compound & space group & theory & result \\
\hline
scheelite GeO4Th & - & r2SCAN with spin–orbit coupling & hole-band spin splitting 0.00 meV; linear-in-k valence-band spin-splitting parameter 0.00 eV Å; conduction-band spin splitting 0.00 meV; linear spin-splitting coefficient of the conduction band 0.00 eV Å \\
C6H7O3F & P1 & r2SCAN with spin–orbit coupling & hole-band spin splitting 0.00 meV; conduction-band spin splitting 0.00 meV \\
Cl2S & P212121 & r2SCAN with spin–orbit coupling & hole-band spin splitting 0.00 meV; conduction-band spin splitting 0.00 meV \\
BiBr2Cl & C2/m & r2SCAN with spin–orbit coupling & hole-band spin splitting 0.00 meV; linear-in-k valence-band spin-splitting parameter 0.00 eV Å; conduction-band spin splitting 0.00 meV; linear spin-splitting coefficient of the conduction band 0.00 eV Å \\
BiSeAt & P3m1 & r2SCAN with spin–orbit coupling & hole-band spin splitting 0.00 meV; conduction-band spin splitting 450 meV; linear spin-splitting coefficient of the conduction band 4.3 eV Å \\
C12H6CdF2N2O4 & C2/c & r2SCAN with spin–orbit coupling & hole-band spin splitting 0.00 meV; linear-in-k valence-band spin-splitting parameter 0.00 eV Å; conduction-band spin splitting 0.00 meV; linear spin-splitting coefficient of the conduction band 0.00 eV Å \\
NiAs-type BeSe & - & r2SCAN with spin–orbit coupling & hole-band spin splitting 0.00 meV; linear-in-k valence-band spin-splitting parameter 0.00 eV Å; conduction-band spin splitting 0.00 meV; linear spin-splitting coefficient of the conduction band 0.00 eV Å \\
HfO8W2 & P213 & r2SCAN with spin–orbit coupling & hole-band spin splitting 2 meV; conduction-band spin splitting 60 meV; linear spin-splitting coefficient of the conduction band 0.41 eV Å \\
AsBrF6Hg & P1 & r2SCAN with spin–orbit coupling & hole-band spin splitting 13 meV; linear-in-k valence-band spin-splitting parameter 0.11 eV Å; conduction-band spin splitting 0.00 meV; linear spin-splitting coefficient of the conduction band 0.10 eV Å \\
Cl6Na2Zr & R-3 & r2SCAN with spin–orbit coupling & hole-band spin splitting 0.00 meV; linear-in-k valence-band spin-splitting parameter 0.00 eV Å; conduction-band spin splitting 0.00 meV; linear spin-splitting coefficient of the conduction band 0.00 eV Å \\
ScPaTe4 & C2/m & r2SCAN with spin–orbit coupling & hole-band spin splitting 0.00 meV; linear-in-k valence-band spin-splitting parameter 0.00 eV Å; conduction-band spin splitting 0.00 meV; linear spin-splitting coefficient of the conduction band 0.00 eV Å \\
K3PS4 & Pnma & r2SCAN with spin–orbit coupling & hole-band spin splitting 0.00 meV; linear-in-k valence-band spin-splitting parameter 0.00 eV Å; conduction-band spin splitting 0.00 meV; linear spin-splitting coefficient of the conduction band 0.00 eV Å \\
KMg2N4Re & Pmn21 & r2SCAN with spin–orbit coupling & hole-band spin splitting 0.00 meV; conduction-band spin splitting 6 meV; linear spin-splitting coefficient of the conduction band 0.12 eV Å \\
O8S2Ti & C2/m & r2SCAN with spin–orbit coupling & hole-band spin splitting 0.00 meV; linear-in-k valence-band spin-splitting parameter 0.00 eV Å; conduction-band spin splitting 0.00 meV; linear spin-splitting coefficient of the conduction band 0.00 eV Å \\
F2O3SeZn2 & Pnma & r2SCAN with spin–orbit coupling & hole-band spin splitting 0.00 meV; linear-in-k valence-band spin-splitting parameter 0.00 eV Å; conduction-band spin splitting 0.00 meV; linear spin-splitting coefficient of the conduction band 0.00 eV Å \\
Ba8Bi4H2O & I4/mmm & r2SCAN with spin–orbit coupling & hole-band spin splitting 0.00 meV; linear-in-k valence-band spin-splitting parameter 0.00 eV Å; conduction-band spin splitting 0.00 meV; linear spin-splitting coefficient of the conduction band 0.00 eV Å \\
AsBa6NSb2 & P21/c & r2SCAN with spin–orbit coupling & hole-band spin splitting 0.00 meV; linear-in-k valence-band spin-splitting parameter 0.00 eV Å; conduction-band spin splitting 0.00 meV; linear spin-splitting coefficient of the conduction band 0.00 eV Å \\
Na4GaCl5 & C2/m & r2SCAN with spin–orbit coupling & hole-band spin splitting 0.00 meV; linear-in-k valence-band spin-splitting parameter 0.00 eV Å; conduction-band spin splitting 0.00 meV; linear spin-splitting coefficient of the conduction band 0.00 eV Å \\
Br6LaLi2Na & R3 & r2SCAN with spin–orbit coupling & hole-band spin splitting 4 meV; linear-in-k valence-band spin-splitting parameter 0.08 eV Å; conduction-band spin splitting 10 meV \\
KPbPaS4 & Imma & r2SCAN with spin–orbit coupling & hole-band spin splitting 0.00 meV; linear-in-k valence-band spin-splitting parameter 0.00 eV Å; conduction-band spin splitting 0.00 meV; linear spin-splitting coefficient of the conduction band 0.00 eV Å \\
H10N3O2PS & P-1 & r2SCAN with spin–orbit coupling & hole-band spin splitting 0.00 meV; linear-in-k valence-band spin-splitting parameter 0.00 eV Å; conduction-band spin splitting 0.00 meV; linear spin-splitting coefficient of the conduction band 0.00 eV Å \\
C14H18N4O4S2 & P-1 & r2SCAN with spin–orbit coupling & hole-band spin splitting 0.00 meV; linear-in-k valence-band spin-splitting parameter 0.00 eV Å; conduction-band spin splitting 0.00 meV; linear spin-splitting coefficient of the conduction band 0.00 eV Å \\
CsInP2S7 & C2 & r2SCAN with spin–orbit coupling & hole-band spin splitting 0.00 meV; conduction-band spin splitting 4 meV \\
C10H10BiBr5N2 & P-1 & r2SCAN with spin–orbit coupling & hole-band spin splitting 0.00 meV; linear-in-k valence-band spin-splitting parameter 0.00 eV Å; conduction-band spin splitting 0.00 meV; linear spin-splitting coefficient of the conduction band 0.00 eV Å \\
Na5InO4 & Pbca & r2SCAN with spin–orbit coupling & hole-band spin splitting 0.00 meV; linear-in-k valence-band spin-splitting parameter 0.00 eV Å; conduction-band spin splitting 0.00 meV; linear spin-splitting coefficient of the conduction band 0.00 eV Å \\
NaLiMoO4 & Cmcm & r2SCAN with spin–orbit coupling & hole-band spin splitting 0.00 meV; linear-in-k valence-band spin-splitting parameter 0.00 eV Å; conduction-band spin splitting 0.00 meV; linear spin-splitting coefficient of the conduction band 0.00 eV Å \\
Br2CdClTl & P4/mmm & r2SCAN with spin–orbit coupling & hole-band spin splitting 0.00 meV; linear-in-k valence-band spin-splitting parameter 0.00 eV Å; conduction-band spin splitting 0.00 meV; linear spin-splitting coefficient of the conduction band 0.00 eV Å \\
Br6InRbTh & P-31c & r2SCAN with spin–orbit coupling & hole-band spin splitting 0.00 meV; linear-in-k valence-band spin-splitting parameter 0.00 eV Å; conduction-band spin splitting 0.00 meV; linear spin-splitting coefficient of the conduction band 0.00 eV Å \\
C18H17IO3 & P21 & r2SCAN with spin–orbit coupling & hole-band spin splitting 0.00 meV; conduction-band spin splitting 0.00 meV \\
C17H14FNO3 & P21 & r2SCAN with spin–orbit coupling & hole-band spin splitting 0.00 meV; conduction-band spin splitting 0.00 meV \\
F7K2TlZn2 & I4/mmm & r2SCAN with spin–orbit coupling & hole-band spin splitting 0.00 meV; linear-in-k valence-band spin-splitting parameter 0.00 eV Å; conduction-band spin splitting 0.00 meV; linear spin-splitting coefficient of the conduction band 0.00 eV Å \\
Ba3H6In2O18P6 & R-3 & r2SCAN with spin–orbit coupling & hole-band spin splitting 0.00 meV; linear-in-k valence-band spin-splitting parameter 0.00 eV Å; conduction-band spin splitting 0.00 meV; linear spin-splitting coefficient of the conduction band 0.00 eV Å \\